When LuNiAs (space group Pnma) is calculated with r2SCAN, the density is 10.44 g/cm³, the energy above competing phases is 81 meV/atom, the cohesive energy is 5.00 eV/atom and the states at Fermi level is 0.09 per eV per atom.
When Sc4CuAl7 (space group R-3m) is calculated with r2SCAN, the density is 3.41 g/cm³, the energy above competing phases is -1 meV/atom, the cohesive energy is 4.29 eV/atom and the states at Fermi level is 0.64 per eV per atom.
When RuTeSe (space group Pmn21) is calculated with r2SCAN, the density is 8.21 g/cm³, the energy above competing phases is 24 meV/atom and the cohesive energy is 4.14 eV/atom.
When lanthanum orthotellurate (space group P212121) is calculated with PBEsol, the density is 6.20 g/cm³.
When BaCe2O4 (space group Cmcm) is calculated with r2SCAN, the density is 6.47 g/cm³, the energy above competing phases is 34 meV/atom, the cohesive energy is 6.45 eV/atom and the states at Fermi level is 0.31 per eV per atom.
When RbCuHfSeS2 (space group Cmcm) is calculated with r2SCAN, the density is 5.48 g/cm³, the energy above competing phases is 14 meV/atom and the cohesive energy is 4.65 eV/atom.
We ran r2SCAN on CsLa4As2Te3 (space group R-3m) and found that its density is 5.69 g/cm³, its energy above competing phases is 32 meV/atom, its cohesive energy is 4.71 eV/atom and its states at Fermi level is 0.30 per eV per atom.
When HgMo2Te4 (space group P-6m2) is calculated with r2SCAN+rVV10, the density is 8.13 g/cm³, the energy above competing phases is 17 meV/atom and the cohesive energy is 3.50 eV/atom.
We ran r2SCAN on Sc2Si (space group I4/mcm) and found that its density is 3.23 g/cm³, its energy above competing phases is 116 meV/atom, its cohesive energy is 4.84 eV/atom and its states at Fermi level is 0.67 per eV per atom.
Measurements on ScTe (hexagonal, P63/mmc) find a density of 5.65 g/cm³ (298 K). When scandium monotelluride (space group P63/mmc) is calculated with r2SCAN+rVV10, the density is 5.71 g/cm³, the energy above competing phases is 16 meV/atom, the cohesive energy is 4.71 eV/atom and the states at Fermi level is 0.57 per eV per atom.
When CuSe2O7 (space group C2/c) is calculated with r2SCAN+U+rVV10, the density is 4.01 g/cm³ and the energy above competing phases is 47 meV/atom.
When ZrTaO3F3 (space group Pnma) is calculated with r2SCAN+rVV10, the density is 4.90 g/cm³, the energy above competing phases is 51 meV/atom and the cohesive energy is 6.78 eV/atom.
As measured, MgO2 (Pa-3) has a density of 3.3 g/cm³ and a cohesive energy of 303.6 kcal/mol (single crystal, atomization enthalpy at 298.15 K). When cubic magnesium dioxide is calculated with r2SCAN, the density is 3.31 g/cm³, the energy above competing phases is 121 meV/atom and the cohesive energy is 4.33 eV/atom.
In the lab, VAs (Pnma) shows a density of 6.28 g/cm³. When vanadium monoarsenide (space group P63/mmc) is calculated with PBEsol, the density is 7.16 g/cm³, the energy above competing phases is 34 meV/atom and the states at Fermi level is 0.67 per eV per atom.
When AcAg2Cd8Tl (space group I41/amd) is calculated with r2SCAN, the density is 9.43 g/cm³, the energy above competing phases is 24 meV/atom, the cohesive energy is 1.85 eV/atom and the states at Fermi level is 0.26 per eV per atom.
When MgZrSb (space group P4/nmm) is calculated with r2SCAN, the density is 5.64 g/cm³, the energy above competing phases is -38 meV/atom, the cohesive energy is 3.95 eV/atom and the states at Fermi level is 0.24 per eV per atom.